Computed values

A Cu_La center in hexagonal La2O3 (spin state with total moment 1 μB for defect charge -1 and 0 μB for defect charge -2) was studied in r2SCAN (remark: it has rearranged away from the named sites; one vibration describes it poorly; such values missed their lab check), where its Huang–Rhys factor for lattice relaxation after the charge-state change -2 → -1, evaluated in charge state -1 equals 50, its 1D effective phonon energy ħΩ, charge -1, -1/-2 CCD equals 25 meV, its Huang–Rhys factor for lattice relaxation after the charge-state change -1 → -2, evaluated in charge state -2 equals 74, its 1D effective phonon energy ħΩ, charge -2, -1/-2 CCD equals 22 meV and its FWHM at 0 K of the luminescence from electron capture by a centre of charge -1 equals 0.44 eV.

An N atom (in C11H25HfN3; bonded to H, 2 C and Hf) of reacted HfCp(NMe2)3 (turned into C11H25HfN3 (with H2 from the slab, on O)) on hydroxylated β-Ga2O3(010), with 5.8 terminal OH and 5.8 bridging OH per nm² (coverage 0.73 per nm²) was studied in r2SCAN on r2SCAN+rVV10 geometries (remark: other products may be lower), where its ground-state q_Bader(N) equals -1.21 e, its Bader charge on N in the core-hole state, including the charge of the hole equals -1.21 e and its adsorbate's uptake of Bader electrons in response to core ionisation (overstates the charge transfer) equals 0.09.

the reaction TaH2(NH2)Cp2* → TaH2Cp2* + NH2* on N-terminated ε-TaN(10-11) was studied in harmonic transition-state theory on RPBE//rev-vdW-DF2 (remark: the barrier may be too low, as DFT didn't follow the whole path), where its log10 of the forward rate constant in s⁻¹ at 200 °C equals 8.2, its log10 of the forward rate constant in s⁻¹ at 300 °C equals 9.2 and its log10 of the forward rate constant in s⁻¹ at 400 °C equals 9.9.

the surface reaction SiH4* → SiH3* + H* on silicon-terminated CoSi2(111) precovered with 3.4 acac/nm² (1.49 nm² cell, acac: acetylacetonate) was studied in optB88-vdW//rev-vdW-DF2 (remark: the same calculation in rev-vdW-DF2 missed its lab check on clean surfaces' barriers; the layer has a lower arrangement that the search missed; the surface itself rearranges; counts from the reactant's rearranged layer; the top may be too high, as its layer is in a higher form than the reactant's), where its ETS relative to the gas-phase reactant equals 0.98 eV.